Simulation summary

compound, space group, system, method, remark, result
gas-phase reaction Al(SiMe3)Cl2 → AlCl2 + SiMe3, -, -, r2SCAN-D4//PBE0-D3(BJ), not checked against measurements, ΔH_diss(298 K) of the bond 274.9 kJ mol⁻¹
"freestanding HfO2 membrane with (-111) faces and 5 cation layers, derived from the monoclinic P21/c polymorph", -, "pristine surfaces, ε_biaxial = -3%", r2SCAN+rVV10, not checked against measurements; the k-mesh can miss a band edge, "EA (bulk band edge, mean of both faces) 2.93 eV"
pristine Mo(110), -, "reaction MoCl5 → MoCl4* + Cl* at a full inhibitor layer of hexafluoroacetylacetone (enol) (bound by Hhfac → C5HO2F6* + ½ H2; 2.6 per nm²), less one molecule per cell,, cell footprint 1.54 nm², gas pressure set to 10 Pa", transition-state theory on optB88-vdW//r2SCAN+rVV10, not checked against measurements; an upper limit; other bonds change too; with estimated vibrations, "log10(r_net / s⁻¹) per site at 250 °C, competing reactions neglected 4.1; log10(r_net / s⁻¹) per site at 400 °C, competing reactions neglected 4.1; log10(r_net / s⁻¹) per site at 550 °C, competing reactions neglected 4.0"
Hf2Au, I4/mmm, r2SCAN structure, r2SCAN + Boltzmann transport with a constant mean free path, this method missed its lab check, apparent carrier density 1/(e·abs(⟨R_H⟩)) at 295 K 1.07 ×10²² cm⁻³; 295 K Hall mobility per nm of MFP 2.65 cm²/Vs
pristine Ru(0001), -, "reaction [C6H15O3Si]* + MoO2Cl2 → Cl* + [C6H15O3Si]MoO2Cl* at a full inhibitor layer of trimethoxy(propyl)silane (bound by Si(nPr)(OMe)3 → SiC6H15O3* + ½ H2; 1.9 per nm²), cell footprint 1.57 nm²", rev-vdW-DF2//r2SCAN+rVV10, not checked against measurements; the top may be a constrained point on the way into the layer, ΔE‡ relative to the separated reactants 0.06 eV
gas-phase reaction Pd(guan)2 → Pd(guan) + guan, -, "guan: N,N'-diisopropyl-2-dimethylamidoguanidinato", PBE0-D3(BJ), -, "shortest Pd-N distance to the leaving group in the reactant geometry 2.050 Å; largest Pd-N separation between the centre and the leaving ligand in the reactant 2.069 Å; total bond order to the leaving ligand (Wiberg-Mayer analysis) 0.84; Q_Bader(L), L = leaving ligand, reactant geometry -0.37 e; electronic dissociation energy to frozen fragments 442 kJ mol⁻¹"
bixbyite In2O3, Ia-3, "Be on In's site, in its lowest form at each charge", DD-r2SCAN, not checked against measurements, "lowest principal value of the elastic dipole tensor for q = -1, E_F = E_VBM (positive = expansive) -11.9 eV; intermediate principal value of the elastic dipole tensor (positive = expansive) for charge state -1, Fermi level at the VBM -6.4 eV; largest principal value of the elastic dipole tensor in charge state -1 with the Fermi level at the VBM (positive for lattice expansion) -1.7 eV"
amorphous indium gallium zinc oxide with an atomic ratio of In:Ga:Zn = 10:1:1, -, "O atom (bonded to 3 In and 1 Zn; 3.04 Å from the defect) at interstitial H (charge -1; as H on metal; nearest metals In at 1.7 Å, In at 2.2 Å, Zn at 2.3 Å, Zn at 3.4 Å and In at 3.5 Å)", r2SCAN meta-GGA, such values missed their lab check; a learned potential made the glass; usually not the lowest form at this charge; includes a lasting rearrangement of the glass, NQCC C_Q for ¹⁷O 1.94 MHz; asymmetry parameter η of the electric field gradient tensor 0.69
glassy phosphosilicate network of composition Si32P4O74 with 0.125 P atoms per Si, -, one CO molecule, r2SCAN+rVV10, "not checked against measurements; the glass is a bond-switching model; in some cells what the saddle joins is unconfirmed, or the top is approximate, as no saddle converged", "overall permeation barrier along the optimal minimum-energy path (MEP) through the glass, referenced to the isolated gas species (5-cell median) 0.71 eV; activation energy for permeation with ZPE correction (peak of the most favourable route through the glass, measured from the free gas, median across 5 cells) 0.76 eV; median percolation barrier for diffusion through 5 glass cells, each measured from its deepest site 1.04 eV; ZPVE-corrected diffusion energy barrier (top of the easiest percolation path through the glass, lowest-energy site taken as zero, median over 5 cells) 1.07 eV"
"EtSH adsorbed on bare TiN(111), ending in Ti", -, "not dissociated, surface concentration 1.08E14 cm-2", r2SCAN+rVV10, "the slab's magnetism is unchecked; the slab's magnetism is probably much exaggerated; at best metastable, as a reacted form is lower in r2SCAN+rVV10", "substrate deformation energy E_def,sub 0.01 eV; adsorbate distortion energy 0.05 eV; interaction energy of the deformed adsorbate and surface -2.04 eV; E_ads,nl (nonlocal dispersion part of the adsorption energy) -0.33 eV"
regular O atom near the a-HfO2/a-InGaZnO4 interface, -, "2.8 Å into the amorphous InGaZnO4 from interface 2, total charge +1, reaction: O-H → H on another O, sought towards the channel's middle", HISS, one path at one site in one model; not checked against measurements, "E_TS − E_IS 0.56 eV; back-reaction barrier, E_b,rev 0.23 eV; energy difference between final and initial states, E_f − E_i 0.33 eV"
AlCl3I* → AlCl2I* + Cl* on the Al-terminated θ-CuAl2(001) surface, -, -, r2SCAN+rVV10//rev-vdW-DF2, this method puts whole depositions too far uphill, "energy change of the surface reaction, each species adsorbed on its own -0.03 eV"